Calculated properties

CdHgS2 [P-4m2] was studied in GGA-PBEsol, where its density equals 6.223 g/cm³, its mean distance to the nearest neighbour equals 2.532 Å, its lattice constant a equals 4.151 Å, its lattice constant c equals 5.841 Å and its mean distance from the S site to its 4 nearest neighbours equals 2.538 Å. Within GGA-PBEsol, cubic sodium bismuthide is found to have a density of 4.216 g/cm³, a mean distance to the nearest neighbour of 3.288 Å, a lattice constant a of 7.594 Å and a mean distance from the Bi site to its 8 nearest neighbours of 3.288 Å. In experiments on Na3Bi (hexagonal, P63/mmc), the density is 3.7 g/cm³ (calculated density).